Formula & Space group & Functional & Cell volume per atom [Å³/atom] \\
\hline
GaGeSbTe4 & I-4 & r2SCAN+rVV10 & 31.5 \\